First-principles data

## Mg₂PdAu₆ (space group C2/m)
DFT-r2SCAN results
average volume per atom: 17.0 Å3/atom

## AcFBrI, sheet
HISS results
remark: doubtful
conduction band minimum below the vacuum level: 2.66 eV

## VIr₂ (space group I4₁/amd)
PET-OMat-S (machine-learned potential) results
K0: 291 GPa

## (112̄0)-oriented BaSrIrGa surface (space group R3m), 8.7 Å thick layer
r²SCAN+SOC results
DOS within ~0.2 eV of EF: 0.730 states/eV per atom